- orthorhombic Cs2TiSe3 (space group Cmcm, no. 63), +1% isotropic strain within the (010) plane: DFT-r2SCAN (remark: without LO-TO splitting) ω_max(Γ) 355 cm⁻¹
- wurtzite manganese monotelluride (space group P63mc, no. 186): DFT (LDA) (remark: not the ground state) total magnetic moment per atom 2.46 μ_B/atom
- orthorhombic Ba2Bi2O7 (space group Imma, no. 74): DFT-HSE06 volume per atom 16.2 Å³/atom
- TiSi5C6 (space group P3m1): DFT-r2SCAN second-order elastic constant C13 77.64 GPa, second-order elastic constant C33 482.9 GPa, second-order elastic constant C44 67.56 GPa, ν (Hill average) 0.258, speed of sound (longitudinal, polycrystalline) 10.64 km/s, polycrystalline transverse sound velocity 6.082 km/s
- monoclinic BaBeGeO4 (space group Cm, no. 8): MACE-MPA-0 (machine-learned potential) (remark: without LO-TO splitting) ω_max(Γ) 825 cm⁻¹
- Cs2AuInH6 (space group Cm): DFT-HSE06 calculated band-gap energy 4.75 eV
- orthorhombic Ta3Ir6Cu2Au (space group Immm, no. 71): DFT-HSE06 formation energy per atom -0.51 eV/atom
- rhombohedral SrCdC2N4 (space group R-3m, no. 166), superlattice with 2/2 periodicity: DFT-PBEsol crystallographic density Dx 3.897 g/cm^3, average distance from each atom to its closest neighbor 1.548 angstrom, length of lattice vector a 3.732 angstrom, unit-cell edge length c 59.37 angstrom, mean interatomic distance between cadmium and its 6 nearest neighbouring atoms 2.423 angstrom, mean interatomic distance between strontium and its 6 nearest neighbouring atoms 2.551 angstrom